Computed values

formula, symmetry, method, crystallographic density Dx [g/cm^3], energy above the convex hull of competing phases [meV/atom], cohesive energy of the solid [eV/atom], density of states at the Fermi level [per eV per atom]
Ti₂VMo₂, R3̄m, r²SCAN, 7.30, 41, 5.13, 1.10